DFT results

[PBE] YbB6 (Pm-3m): net magnetization = 0.00 μB/atom
[PBE+D3] wolframite-type FeWO4 (remark: D3 may have made this false; in its own antiferromagnetic order): net magnetization = 0.00 μB/atom
[HSEsol] monoclinic WO2: net magnetization = 0.00 μB/atom
[r²SCAN+U] wüstite (FeO) (remark: in its own antiferromagnetic order): net magnetization = 0.00 μB/atom
[r²SCAN+rVV10] LuCoC2 (Amm2): net magnetization = 0.00 μB/atom
[LAK] A15 Nb3Ge: net magnetization = 0.17 μB/atom
[rVV10] D03 Fe3Ga (Fm-3m): net magnetization = 1.50 μB/atom
[vdW-DF3-opt2] HgCr2Se4 (Fd-3m): net magnetization = 0.86 μB/atom; vs experiment: saturation moment per atom 0.806 μB (spinel)
[RPBE] lacunar spinel AlV4S8 (F-43m): net magnetization = 0.38 μB/atom
[r2SCAN] CeRh3 (Pm-3m): net magnetization = 0.00 μB/atom
[HSE06] FeSiO3 (Pbca) (remark: in its own antiferromagnetic order): net magnetization = 0.00 μB/atom
[revPBE] lacunar spinel GaMo4S8 (F-43m): net magnetization = 0.08 μB/atom
[r²SCAN+rVV10] Ca4GdO(BO3)3 (Cm) (remark: in its own antiferromagnetic order): net magnetization = 0.00 μB/atom
[PBEsol] tetragonal KO2 (I4/mmm): net magnetization = 0.33 μB/atom
[PBE0] tetragonal Nb5Ge3: net magnetization = 0.00 μB/atom
[optB86b-vdW] A15 V3Si (Pm-3n): net magnetization = 0.00 μB/atom
[LDA+U] rock-salt TmTe (Fm-3m), 4f electrons not frozen in the core: net magnetization = 0.50 μB/atom
[BEEF-vdW] perovskite KCuF3 (I4/mcm) (remark: in its own antiferromagnetic order): net magnetization = 0.00 μB/atom
[revPBE+D3] URu2Si2 (I4/mmm) (remark: in its own antiferromagnetic order): net magnetization = 0.00 μB/atom
[MS2] awaruite (FeNi3): net magnetization = 1.36 μB/atom; vs experiment: saturation moment per atom 1.2 μB (Cu3Au type, ordered, approximate)
[LAK] Y-124 (Ba2YCu4O8) (remark: in its own antiferromagnetic order): net magnetization = 0.00 μB/atom
[LAK] MAX-phase Cr2AlC (remark: in its own antiferromagnetic order): net magnetization = 0.00 μB/atom
[MS2] hexagonal CrH (P63/mmc) (remark: in its own antiferromagnetic order): net magnetization = 0.00 μB/atom
[B3LYP] Na2MnGe2Se6 (I4/mcm) (remark: in its own antiferromagnetic order): net magnetization = 0.00 μB/atom